Calculated properties

monoclinic In5GaAl4P6Sb4 (Cm, #8); SG4; calculated band gap 0.00 eV
tetragonal YCd7Se8 (P4/mmm, #123), far configuration; TM; electronic density of states near the Fermi level (within about 0.4 eV) 0.135 states/eV per atom
orthorhombic Y2Au3Zn4Al (C222, #21), Cd on the Au site (CdAu) (8-fold site), 1 of 9 replaced; DFT (r2SCAN); length of lattice vector a 5.675 angstrom; b lattice parameter 5.704 angstrom; unit-cell edge length c 11.75 angstrom; mean distance between the dopant and its 8 nearest neighbours 2.758 angstrom; relative change in volume per atom 0.951 %
orthorhombic Ag4BC23F20 (Imm2, #44); r²SCAN+D4; largest atomic spin magnetic moment 0.135 μ_B